Simulation summary

Calculations on RuCoSn2 in P21 (+0.5% biaxial strain in the (010) plane) with PBE yield a maximum distance from Ru to its first-shell neighbors of 3.209 angstrom and a strain component in the direction normal to (010) of -0.452 %.
Calculations on RuO4 in C2/c (-1.5% biaxial strain in the (100) plane) with r2SCAN+D3(BJ) yield a maximum distance from Ru to its first-shell neighbors of 1.688 angstrom and a strain component in the direction normal to (100) of 0.856 %.